With r²SCAN, we obtain for a neutral Si-on-Ge antisite in TaWGe₂Si₂ in P4/mmm (vs. pure elements, 24 atoms/cell) a defect formation energy of -0.46 eV.
With LDA, we obtain for the neutral As vacancy (site 3 of 4) in InAl₅P₂As₄ in Pm (vs. pure elements, 24 atoms/cell) (remark: doubtful: it includes the strain energy of another functional's geometry) a defect formation energy of 3.28 eV.
With r²SCAN, we obtain for a neutral Ca vacancy in Sr2CaSbBr3 in P4/mmm (28-atom cell, from the pure elements) a defect formation energy of 4.47 eV.
Calculations on a neutral Cu interstitial in Cs2SnCl4Br2 in I4/mmm (36-atom cell, from the pure elements) with r2SCAN+D3(BJ) (remark: doubtful: it includes the strain energy of another functional's geometry) yield a defect formation energy of 1.47 eV.
Calculations on a neutral C interstitial in In9Sn2Bi in P4/mmm (24-atom cell, from the pure elements) with GGA-PBEsol yield a defect formation energy of 3.11 eV.
With GGA-PBEsol, we obtain for a neutral C interstitial in La₂ScPt₄Ga₃ in P-4m2 (vs. pure elements, 30 atoms/cell) a defect formation energy of 1.29 eV.
Calculations on a neutral Te-on-Se antisite in Cd₃Se₂Te in I-4m2 (vs. pure elements, 30 atoms/cell) with MACE-MPA-0 (machine-learned potential) yield a defect formation energy of 0.32 eV.
With HSE, we obtain for a neutral Ag-on-Cu antisite (site 2 of 3) in AgCu3Zn4 in P4/mmm (32-atom cell, from the pure elements) (remark: doubtful: it includes the strain energy of another functional's geometry) a defect formation energy of 0.28 eV.
Calculations on a neutral vacancy (site 1 of 4) in Se in P2₁2₁2₁ (vs. pure elements, 32 atoms/cell) with HSE06+D3(BJ) (remark: doubtful: it includes the strain energy of another functional's geometry) yield a defect formation energy of 0.27 eV.
Calculations on a neutral H interstitial in Lu₂Te₃ in Fddd (40-atom simulation cell, Te-rich chemical potentials) with GGA-PBEsol (remark: doubtful) yield a defect formation energy of 1.05 eV.
Calculations on a neutral Cu interstitial in In5AlAs4Sb2 in P1 (24-atom cell, from the pure elements) with HSE (remark: doubtful: it includes the strain energy of another functional's geometry) yield a defect formation energy of 1.44 eV.
With SG4, we obtain for the neutral Te self-interstitial in Cu₂Te in C2/m (24-atom simulation cell, Cu-rich chemical potentials) (remark: doubtful: it includes the strain energy of another functional's geometry) a defect formation energy of 1.61 eV.